Ca2CrVO7 (#8) by r²SCAN+U -> other spins edge below the valence band top 1.90 eV, other spins edge above the conduction band bottom 0.74 eV